Computed values

Q: What does LAK with a full core hole on r2SCAN geometries give for an O atom (of a hydroxyl; neighbours Ga at 1.87 Å (which has 4 O), Zn at 2.00 Å (4 O); H at 0.989 Å; 0.99 Å from the defect) at interstitial H (charge +1; as a hydroxyl; nearest metals Ga at 2.3 Å, Zn at 2.4 Å, Zn at 2.5 Å, Ga at 2.6 Å and Zn at 3.2 Å) in a-InGaZnO4 (cooling rate 3 K/ps) (broadening of 1 eV, energy axis shifted so the ZnO peak matches experiment) (remark: such values missed their lab check; a learned potential made the glass)?
A: The rising-edge energy at 0.25 Mb in the O K-edge absorption spectrum is 533.93 eV, the absorption-weighted mean photon energy ⟨E⟩ at the O K edge from 528 to 548 eV is 539.51 eV, the 1st peak energy in O K-XANES (of 3 peaks) is 536.1 eV, the O K-edge absorption peak energy (2nd of 3 peaks) is 538.8 eV and the hν at O K-edge XAS peak 3 of 3 is 546.7 eV.